First-principles data

According to DFT (r2SCAN), a sheet of PtSSe in Cm (2 layers) (remark: doubtful) has an EA of 4.44 eV.
According to DFT (PBEsol), the (11-20) surface plane of Ga2In2N3As in P3m1 (5.3 Å film) has an EA of 4.73 eV.
According to HSE03, the (11-20) surface of BeZn3S2Se2 in R3m (5.7 Å film) has an EA of 3.42 eV.
At the rVV10 level, a 2D form of ZrBrCl in R3m (1 layer) (remark: doubtful) shows an EA of 3.37 eV.
At the DFT (PBEsol) level, the (001) surface of clinopyroxene CaZnGe2O6 in C2/c (5.2 Å film) (remark: doubtful: this method may have relaxed the cell to another structure than the given one) shows an EA of 4.18 eV.
According to DFT (PBEsol), the (100) surface plane of MgSeO4 in I-4 (5.4 Å film) has an EA of 4.39 eV.
At the DFT (LDA) level, the (11-20) surface of KNaCu2Te2 in P-3m1 (8.8 Å film) shows an EA of 2.98 eV.
At the r²SCAN+D4 level, a 2D form of BiSbSeTe2 in Cm (1 layer) shows an EA of 4.36 eV.